Simulation summary

According to DFT (r2SCAN), an In atom (bonded to 5 O; 3.13 Å from the defect) at an O vacancy holding one H (charge -1; as H on metal; the missing O was bonded to 3 In and 1 Ga; nearest metals Ga at 1.7 Å, In at 2.4 Å, In at 2.6 Å, In at 2.9 Å and In at 3.4 Å) in amorphous multicomponent oxide with In, Ga and Zn cations in a mole ratio of 3:1:1 (remark: not checked against measurements; a learned potential made the glass; it may ionize in a larger cell; metals trap two of the electrons, and in HSE06 such forms are almost never as stable as charge +1; includes a lasting rearrangement of the glass; without the cell's charged background, about 0.2 eV higher per unit of positive charge; with the core hole its sign may differ) has a ΔEB(In 1s, initial state) with respect to the pristine-film In average of 0.09 eV and an initial-state In 1s core-level binding energy shift relative to the same atom in the defect-free structure of -0.06 eV. According to DFT (r2SCAN), an In atom (with a share of the trapped electrons; neighbours O at 2.07, 2.14, 2.20, 2.28 and 2.43 Å; nearest metal In at 2.85 Å; 1.89 Å from the defect) at an O vacancy holding one H (charge -1; as H on metal; the missing O was bonded to 3 In; nearest metals In at 1.9 Å, In at 1.9 Å, In at 2.0 Å, Zn at 2.9 Å and Ga at 3.5 Å) in amorphous InGaZnO4 cooled from the melt at 3 K/ps (remark: not checked against measurements; a learned potential made the glass; metals trap two of the electrons, and in HSE06 such forms are almost never as stable as charge +1; includes a lasting rearrangement of the glass; without the cell's charged background, about 0.2 eV higher per unit of positive charge; with the core hole its sign may differ) has a ΔEB(In 1s, initial state) with respect to the pristine-film In average of 0.03 eV and an initial-state In 1s core-level binding energy shift relative to the same atom in the defect-free structure of 0.42 eV. According to DFT (r2SCAN), an In atom (bonded to 6 O; 2.62 Å from the defect) at interstitial H (charge +1; as a hydroxyl; nearest metals Zn at 2.3 Å, Zn at 2.5 Å, Zn at 2.5 Å, In at 2.6 Å and In at 2.7 Å) in amorphous multicomponent oxide with In, Ga and Zn cations in a mole ratio of 3:1:2 (remark: not checked against measurements; a learned potential made the glass; without the cell's charged background, about 0.2 eV higher per unit of positive charge; with the core hole its sign may differ) has a ΔEB(In 1s, initial state) with respect to the pristine-film In average of 0.20 eV and an initial-state In 1s core-level binding energy shift relative to the same atom in the defect-free structure of 0.18 eV. At the DFT (r2SCAN) level, an In atom (bonded to 6 O; to 5 O without the defect; 3.73 Å from the defect) at an O vacancy holding one H (charge +1; as H on metal; the missing O was bonded to 3 In; nearest metals In at 2.0 Å, In at 2.1 Å, In at 2.8 Å, In at 3.3 Å and In at 3.7 Å) in amorphous In-Zn oxide (In:Zn = 2:1) (remark: not checked against measurements; a learned potential made the glass; without the cell's charged background, about 0.2 eV higher per unit of positive charge; with the core hole its sign may differ) shows a ΔEB(In 1s, initial state) with respect to the pristine-film In average of -0.03 eV and an initial-state In 1s core-level binding energy shift relative to the same atom in the defect-free structure of -0.23 eV. At the DFT (r2SCAN) level, an In atom (bonded to 5 O; to 6 O without the defect; 3.88 Å from the defect) at an O vacancy holding two H (charge 0; as two H on metals; the missing O was bonded to 1 In and 2 Ga; nearest metals Ga at 1.8 Å, In at 2.2 Å, Ga at 2.5 Å, Ga at 2.9 Å and Ga at 3.5 Å) in a-InGaO (In:Ga = 3:1) (remark: not checked against measurements; a learned potential made the glass; with the core hole its sign may differ) shows a ΔEB(In 1s, initial state) with respect to the pristine-film In average of -0.11 eV and an initial-state In 1s core-level binding energy shift relative to the same atom in the defect-free structure of 0.13 eV. At the DFT (r2SCAN) level, an In atom (bonded to 5 O; to 6 O without the defect; 4.00 Å from the defect) at an O vacancy (charge +2; the missing O was bonded to 3 In; nearest metals In at 2.2 Å, In at 2.9 Å, In at 3.0 Å, Zn at 3.1 Å and Ga at 3.6 Å) in amorphous multicomponent oxide with In, Ga and Zn cations in a mole ratio of 2:1:2 (remark: not checked against measurements; a learned potential made the glass; without the cell's charged background, about 0.2 eV higher per unit of positive charge; with the core hole its sign may differ) shows a ΔEB(In 1s, initial state) with respect to the pristine-film In average of 0.15 eV and an initial-state In 1s core-level binding energy shift relative to the same atom in the defect-free structure of -0.05 eV. According to DFT (r2SCAN), an In atom (with a share of the trapped electrons; neighbours O at 2.07, 2.15, 2.41 and 2.58 Å; nearest metal Ga at 2.64 Å; 1.35 Å from the defect) at an O vacancy (charge 0; the missing O was bonded to 3 In and 1 Ga; nearest metals In at 1.3 Å, Ga at 2.0 Å, In at 2.4 Å, In at 2.5 Å and Zn at 3.1 Å) in amorphous multicomponent oxide with In, Ga and Zn cations in a mole ratio of 1:2:1 (remark: not checked against measurements; a learned potential made the glass; with the core hole its sign may differ) has a ΔEB(In 1s, initial state) with respect to the pristine-film In average of 0.61 eV and an initial-state In 1s core-level binding energy shift relative to the same atom in the defect-free structure of 0.36 eV. At the DFT (r2SCAN) level, an In atom (with a share of the trapped electrons; neighbours O at 2.12, 2.17, 2.26 and 2.37 Å; nearest metal In at 2.77 Å; 2.68 Å from the defect) at interstitial H (charge -1; as a hydroxyl; nearest metals Ga at 2.3 Å, Ga at 2.5 Å, In at 2.7 Å, Ga at 2.9 Å and In at 3.1 Å) in a-InGaO (In:Ga = 1:2) (remark: not checked against measurements; a learned potential made the glass; metals trap two of the electrons, and in HSE06 such forms are almost never as stable as charge +1; without the cell's charged background, about 0.2 eV higher per unit of positive charge; with the core hole its sign may differ) shows a ΔEB(In 1s, initial state) with respect to the pristine-film In average of 0.39 eV and an initial-state In 1s core-level binding energy shift relative to the same atom in the defect-free structure of 0.45 eV. At the DFT (r2SCAN) level, an In atom (bonded to 4 O and 1 H; to 5 O without the defect; 1.95 Å from the defect) at an O vacancy holding one H (charge +1; as H on metal; the missing O was bonded to 2 In and 2 Zn; nearest metals Zn at 2.2 Å, In at 2.2 Å, Zn at 2.6 Å, Zn at 2.6 Å and In at 2.7 Å) in amorphous multicomponent oxide with In, Ga and Zn cations in a mole ratio of 5:1:6 (remark: not checked against measurements; a learned potential made the glass; without the cell's charged background, about 0.2 eV higher per unit of positive charge; with the core hole its sign may differ) shows a ΔEB(In 1s, initial state) with respect to the pristine-film In average of 0.71 eV and an initial-state In 1s core-level binding energy shift relative to the same atom in the defect-free structure of 0.42 eV. According to DFT (r2SCAN), an In atom (with a share of the trapped electrons; neighbours O at 2.09, 2.11 and 2.19 Å; nearest metal In at 2.81 Å; 3.85 Å from the defect) at interstitial H (charge -1; as a hydroxyl; nearest metals Zn at 2.4 Å, Ga at 2.5 Å, In at 2.6 Å, In at 2.7 Å and In at 2.8 Å) in amorphous multicomponent oxide with In, Ga and Zn cations in a mole ratio of 5:1:3 (remark: not checked against measurements; a learned potential made the glass; metals trap two of the electrons, and in HSE06 such forms are almost never as stable as charge +1; without the cell's charged background, about 0.2 eV higher per unit of positive charge; with the core hole its sign may differ) has a ΔEB(In 1s, initial state) with respect to the pristine-film In average of 0.26 eV and an initial-state In 1s core-level binding energy shift relative to the same atom in the defect-free structure of 0.50 eV. At the DFT (r2SCAN) level, an In atom (bonded to 6 O; 3.56 Å from the defect) at interstitial H (charge +1; as a hydroxyl; nearest metals Zn at 2.5 Å, In at 2.6 Å, In at 2.6 Å, Zn at 2.6 Å and Zn at 2.9 Å) in a-InZnO (In:Zn = 1:1) (remark: not checked against measurements; a learned potential made the glass; includes a lasting rearrangement of the glass; without the cell's charged background, about 0.2 eV higher per unit of positive charge; with the core hole its sign may differ) shows a ΔEB(In 1s, initial state) with respect to the pristine-film In average of -0.22 eV and an initial-state In 1s core-level binding energy shift relative to the same atom in the defect-free structure of -0.01 eV. According to DFT (r2SCAN), an In atom (bonded to 6 O; 2.92 Å from the defect) at an O vacancy holding one H (charge -1; as H on metal; the missing O was bonded to 3 In and 1 Zn; nearest metals Ga at 1.7 Å, In at 1.7 Å, In at 2.5 Å, In at 2.9 Å and Zn at 3.2 Å) in amorphous multicomponent oxide with In, Ga and Zn cations in a mole ratio of 4:1:1 (remark: not checked against measurements; a learned potential made the glass; metals trap two of the electrons, and in HSE06 such forms are almost never as stable as charge +1; without the cell's charged background, about 0.2 eV higher per unit of positive charge; with the core hole its sign may differ) has a ΔEB(In 1s, initial state) with respect to the pristine-film In average of -0.02 eV and an initial-state In 1s core-level binding energy shift relative to the same atom in the defect-free structure of -0.14 eV. According to DFT (r2SCAN), an In atom (bonded to 6 O; 2.58 Å from the defect) at interstitial H (charge -1; as a hydroxyl; nearest metals In at 2.4 Å, In at 2.6 Å, In at 2.7 Å, In at 2.8 Å and Ga at 3.1 Å) in a-InGaO (In:Ga = 2:1) (remark: not checked against measurements; a learned potential made the glass; metals trap two of the electrons, and in HSE06 such forms are almost never as stable as charge +1; without the cell's charged background, about 0.2 eV higher per unit of positive charge; with the core hole its sign may differ) has a ΔEB(In 1s, initial state) with respect to the pristine-film In average of 0.48 eV and an initial-state In 1s core-level binding energy shift relative to the same atom in the defect-free structure of 0.50 eV. At the DFT (r2SCAN) level, an In atom (bonded to 5 O; to 6 O without the defect; 3.96 Å from the defect) at interstitial H (charge -1; as a hydroxyl; nearest metals Ga at 2.5 Å, In at 2.7 Å, Ga at 2.8 Å, In at 3.1 Å and Ga at 3.3 Å) in amorphous In-Ga oxide (In:Ga = 1:1) (remark: not checked against measurements; a learned potential made the glass; it may ionize in a larger cell; metals trap two of the electrons, and in HSE06 such forms are almost never as stable as charge +1; includes a lasting rearrangement of the glass; without the cell's charged background, about 0.2 eV higher per unit of positive charge; with the core hole its sign may differ) shows a ΔEB(In 1s, initial state) with respect to the pristine-film In average of -0.16 eV and an initial-state In 1s core-level binding energy shift relative to the same atom in the defect-free structure of 0.11 eV. According to DFT (r2SCAN), an In atom (bonded to 5 O and 1 H; to 6 O without the defect; 2.31 Å from the defect) at an O vacancy holding one H (charge +1; as H on metal; the missing O was bonded to 3 In; nearest metals In at 2.2 Å, In at 2.2 Å, In at 2.3 Å, In at 3.8 Å and In at 3.8 Å) in amorphous In2O3 (remark: not checked against measurements; a learned potential made the glass; without the cell's charged background, about 0.2 eV higher per unit of positive charge; with the core hole its sign may differ) has a ΔEB(In 1s, initial state) with respect to the pristine-film In average of 0.22 eV and an initial-state In 1s core-level binding energy shift relative to the same atom in the defect-free structure of 0.50 eV. At the DFT (r2SCAN) level, an In atom (bonded to 6 O; 3.64 Å from the defect) at interstitial H (charge -1; as a hydroxyl; nearest metals Zn at 2.2 Å, Zn at 2.3 Å, In at 2.5 Å, In at 2.6 Å and In at 2.6 Å) in a-InZnO (In:Zn = 1:3) (remark: not checked against measurements; a learned potential made the glass; it may ionize in a larger cell; metals trap two of the electrons, and in HSE06 such forms are almost never as stable as charge +1; includes a lasting rearrangement of the glass; without the cell's charged background, about 0.2 eV higher per unit of positive charge; with the core hole its sign may differ) shows a ΔEB(In 1s, initial state) with respect to the pristine-film In average of -0.17 eV and an initial-state In 1s core-level binding energy shift relative to the same atom in the defect-free structure of -0.03 eV. According to DFT (r2SCAN), an In atom (bonded to 5 O; 3.51 Å from the defect) at an O vacancy holding one H (charge -1; as H on metal; the missing O was bonded to 4 In; nearest metals In at 1.9 Å, In at 2.4 Å, In at 2.7 Å, In at 2.9 Å and In at 3.5 Å) in amorphous multicomponent oxide with In, Ga and Zn cations in a mole ratio of 2:1:1 (remark: not checked against measurements; a learned potential made the glass; it may ionize in a larger cell; metals trap two of the electrons, and in HSE06 such forms are almost never as stable as charge +1; without the cell's charged background, about 0.2 eV higher per unit of positive charge; with the core hole its sign may differ) has a ΔEB(In 1s, initial state) with respect to the pristine-film In average of 0.12 eV and an initial-state In 1s core-level binding energy shift relative to the same atom in the defect-free structure of 0.11 eV. At the DFT (r2SCAN) level, an In atom (bonded to 4 O; to 6 O without the defect; 2.49 Å from the defect) at an O vacancy (charge +2; the missing O was bonded to 4 In; nearest metals In at 2.4 Å, In at 2.4 Å, In at 2.5 Å, In at 2.7 Å and Zn at 3.0 Å) in a-InZnO (In:Zn = 1:2) (remark: not checked against measurements; a learned potential made the glass; the structure isn't a minimum in HSE06; without the cell's charged background, about 0.2 eV higher per unit of positive charge; with the core hole its sign may differ) shows a ΔEB(In 1s, initial state) with respect to the pristine-film In average of 0.17 eV and an initial-state In 1s core-level binding energy shift relative to the same atom in the defect-free structure of 0.14 eV. According to DFT (r2SCAN), an In atom (bonded to 5 O; 3.72 Å from the defect) at an O vacancy holding one H (charge -1; as H on metal; the missing O was bonded to 3 In; nearest metals In at 1.4 Å, In at 2.1 Å, In at 2.3 Å, Zn at 2.9 Å and Zn at 3.3 Å) in amorphous In-Ga-Zn oxide (In:Ga:Zn = 4:2:3) (remark: not checked against measurements; a learned potential made the glass; it may ionize in a larger cell; metals trap two of the electrons, and in HSE06 such forms are almost never as stable as charge +1; without the cell's charged background, about 0.2 eV higher per unit of positive charge; with the core hole its sign may differ) has a ΔEB(In 1s, initial state) with respect to the pristine-film In average of 0.06 eV and an initial-state In 1s core-level binding energy shift relative to the same atom in the defect-free structure of 0.07 eV. At the DFT (r2SCAN) level, an In atom (bonded to 5 O; 2.48 Å from the defect) at an O vacancy holding two H (charge 0; as two H on metals; the missing O was bonded to 4 Zn; nearest metals Zn at 1.9 Å, Zn at 2.0 Å, Zn at 2.1 Å, Zn at 2.1 Å and Zn at 3.7 Å) in amorphous multicomponent oxide with In, Ga and Zn cations in a mole ratio of 1:1:4 (remark: not checked against measurements; a learned potential made the glass; includes a lasting rearrangement of the glass; with the core hole its sign may differ) shows a ΔEB(In 1s, initial state) with respect to the pristine-film In average of -0.01 eV and an initial-state In 1s core-level binding energy shift relative to the same atom in the defect-free structure of -0.13 eV. According to DFT (r2SCAN), an In atom (neighbours O at 2.12, 2.17, 2.18, 2.19, 2.31, 2.31 and 2.52 Å; nearest metal Zn at 2.94 Å) in amorphous multicomponent oxide with In, Ga and Zn cations in a mole ratio of 2:1:3 (defect-free, melt-quenched sample 1) (remark: not checked against measurements; a learned potential made the glass) has a ΔEB(In 1s, initial state) with respect to the pristine-film In average of -0.25 eV. According to DFT (r2SCAN), an In atom (bonded to 5 O; 3.31 Å from the defect) at an O vacancy holding two H (charge +2; as one H on metal and a hydroxyl; the missing O was bonded to 2 In, 1 Ga and 1 Zn; nearest metals Ga at 1.7 Å, In at 2.2 Å, Zn at 2.6 Å, In at 2.7 Å and Ga at 3.7 Å) in amorphous multicomponent oxide with In, Ga and Zn cations in a mole ratio of 1:3:2 (remark: not checked against measurements; a learned potential made the glass; without the cell's charged background, about 0.2 eV higher per unit of positive charge; with the core hole its sign may differ) has a ΔEB(In 1s, initial state) with respect to the pristine-film In average of 0.04 eV and an initial-state In 1s core-level binding energy shift relative to the same atom in the defect-free structure of -0.04 eV. At the DFT (r2SCAN) level, an In atom (bonded to 6 O; 3.88 Å from the defect) at an O vacancy holding one H (charge -1; as H on metal; the missing O was bonded to 3 In and 1 Zn; nearest metals Zn at 1.9 Å, In at 2.2 Å, In at 2.6 Å, In at 3.1 Å and Zn at 3.7 Å) in amorphous multicomponent oxide with In, Ga and Zn cations in a mole ratio of 1:1:2 (remark: not checked against measurements; a learned potential made the glass; metals trap two of the electrons, and in HSE06 such forms are almost never as stable as charge +1; includes a lasting rearrangement of the glass; without the cell's charged background, about 0.2 eV higher per unit of positive charge; with the core hole its sign may differ) shows a ΔEB(In 1s, initial state) with respect to the pristine-film In average of 0.15 eV and an initial-state In 1s core-level binding energy shift relative to the same atom in the defect-free structure of 0.18 eV. At the DFT (r2SCAN) level, an In atom (bonded to 6 O; 3.36 Å from the defect) at interstitial H (charge -1; as H on metal; nearest metals Ga at 1.6 Å, In at 2.5 Å, Zn at 3.3 Å, Zn at 3.3 Å and In at 3.3 Å) in amorphous multicomponent oxide with In, Ga and Zn cations in a mole ratio of 2:2:1 (remark: not checked against measurements; a learned potential made the glass; usually not the lowest form at this charge; without the cell's charged background, about 0.2 eV higher per unit of positive charge; with the core hole its sign may differ) shows a ΔEB(In 1s, initial state) with respect to the pristine-film In average of -0.34 eV and an initial-state In 1s core-level binding energy shift relative to the same atom in the defect-free structure of -0.05 eV. At the DFT (r2SCAN) level, an In atom (with a share of the trapped electrons; neighbours O at 2.09, 2.24, 2.30, 2.35 and 2.61 Å; nearest metal In at 2.83 Å; 2.66 Å from the defect) at interstitial H (charge -1; as a hydroxyl; nearest metals In at 2.4 Å, In at 2.7 Å, In at 2.7 Å, In at 2.7 Å and In at 2.8 Å) in amorphous In-Zn oxide (In:Zn = 5:1) (remark: not checked against measurements; a learned potential made the glass; it may ionize in a larger cell; metals trap two of the electrons, and in HSE06 such forms are almost never as stable as charge +1; without the cell's charged background, about 0.2 eV higher per unit of positive charge; with the core hole its sign may differ) shows a ΔEB(In 1s, initial state) with respect to the pristine-film In average of 0.35 eV and an initial-state In 1s core-level binding energy shift relative to the same atom in the defect-free structure of 0.10 eV.